Computed values

Cs4GeS4 (P42/nmc) | r2SCAN+rVV10 | m_e* 0.80 m₀
Cs₃Co(NO₂)₆ (Fm3̄) | r2SCAN+U | m_e* 8.30 m₀
LiHfRhSn (F4̄3m) | DFT (r2SCAN) | m_e* 1.90 m₀
AgTiF5 (C2/c) | DFT (r2SCAN) | m_e* 3.60 m₀
C14H10CoN8O2 (C2/m) | r2SCAN+rVV10 | m_e* 23.00 m₀
MnO(SeO₄) (C2/c) | r2SCAN+U | m_e* 1.80 m₀
Gd₄NCl₅ (C2/m) | DFT (r2SCAN) | m_e* 0.32 m₀
KLiVCl₆ (C2) | r2SCAN+U+rVV10 | m_e* 9.10 m₀
C₂H₉AgN₂O₂ (P2₁/c) | r2SCAN+rVV10 | m_e* 0.84 m₀
Zr(IO3)4 (P4/n) | r2SCAN+rVV10 | m_e* 1.20 m₀
LiTlSrBr₄ (P2₁/m) | r2SCAN+rVV10 | m_e* 0.87 m₀
BaCuZn2F8 (P-1) | DFT (r2SCAN) | m_e* 38.00 m₀
C36H12F4N4 (P-1) | r2SCAN+rVV10 | m_e* 2.50 m₀
Tl2SeO4 (P212121) | DFT (r2SCAN) | m_e* 0.91 m₀
LiCrV₂O₇ (C2) | r2SCAN+U | m_e* 2.30 m₀
Tl₂V₈O₂₁ (C2/m) | DFT (r2SCAN) | m_e* 1.80 m₀
In₂AlAsSe₃ (Cm) | r2SCAN+rVV10 | m_e* 0.16 m₀
Tl₂SeS₂ (Cmc2₁) | r2SCAN+rVV10 | m_e* 0.30 m₀
KNa₂At₃ (I4/mmm) | r2SCAN+rVV10 | m_e* 0.24 m₀
BaAs₂O₆ (P6₃/mcm) | DFT (r2SCAN) | m_e* 0.51 m₀
InGa2Br8 (C2/m) | r2SCAN+rVV10 | m_e* 4.20 m₀
Cs₂TlIrI₆ (Fm3̄m) | r2SCAN+rVV10 | m_e* 0.38 m₀
AsPS₃ (Ima2) | r2SCAN+rVV10 | m_e* 1.10 m₀
(Cl₂)(AsF₆) (C2/m) | r2SCAN+rVV10 | m_e* 11.00 m₀